DFT results

Q: What does DFT (PBEsol) give for BaNiIn (space group P63/mmc)?
A: The ħω_p (directional average) is 4.210 eV, the ωp (basal plane) is 4.544 eV, the c-axis unscreened plasma energy is 3.446 eV, the bulk resistivity × MFP, directional mean is 14.98 10⁻¹⁶ Ω m², the basal-plane resistivity scaling figure of merit (ρ0λ) is 13.80 10⁻¹⁶ Ω m² and the ρλ along the c-axis is 18.06 10⁻¹⁶ Ω m².

Task: estimate the HSE06 hybrid DFT result for N6NbTa5 (space group P-62m, no. 189).
Answer: calculated electronic band gap 0.00 eV

Task: estimate the optB88-vdW result for Mg3Rh2Sc3 (space group P-62m, no. 189).
Answer: density of states within about 0.2 eV of the Fermi energy 0.741 states/eV per atom

Task: estimate the DD-PBE0 result for InS6Y3 (space group R3, no. 146).
Answer: calculated minimum direct energy gap 3.191 eV